## Li2SiSe3 (No. 44)
PBEsol results
volume: 22.3 Å³/atom

## Sn3C (No. 44)
LDA results
density of states within about 0.2 eV of the Fermi level: 0.231 states/eV per atom